| compound | symmetry | system | functional | remark | anisotropic hf constant b(¹⁸¹Ta) (defined by A∥ = a + 2b) [MHz] |
|---|---|---|---|---|---|
| HfZrO$_{4}$ (HZO) | Pc | Ta replacing Hf complexed with Ga replacing Hf, polar orthorhombic phase, Hf and Zr in alternate (001) planes, charge -1, spin 1/2, about C1 symmetry, nucleus: Ta with 7 O at 1.98 to 2.33 Å, part of the defect and with the most spin | PBEsol on HSE06 geometries | transition-metal guests' couplings missed their lab check; the orbital term is left out, and may be large; the isotropic part lacks core polarization | -62.9 |